{"compound": "Ca3Ag3AsP2", "space_group": "P-6", "method": "PBEsol", "mean atomic volume [Å^3/atom]": 19.6}